[GAM] PtPd2NiGe2 (P-4m2): heat of formation = -0.47 eV atom⁻¹
[r²SCAN] MgGeF4 (Amm2): heat of formation = -2.76 eV atom⁻¹
[LDA] Cd5ZnSe3Te3 (P3m1): heat of formation = -0.43 eV atom⁻¹
[MS-PBEl] CdLa2VO6 (R-3) (remark: doubtful: it includes the strain energy of another functional's geometry): heat of formation = -2.64 eV atom⁻¹
[r²SCAN+rVV10] NaMoGa2F6 (Fm-3m): heat of formation = -2.24 eV atom⁻¹
[LAK] InGaAl2Sb2As2 (Cm) (remark: doubtful: it includes the strain energy of another functional's geometry): heat of formation = -0.34 eV atom⁻¹
[PBEsol+D3] NaO2Cl (C2/c): heat of formation = -1.00 eV atom⁻¹; vs experiment: formation enthalpy = -72.65 kcal/mol (298 K)
[PBEsol] HfWSi2C4 (P3m1): heat of formation = 0.10 eV atom⁻¹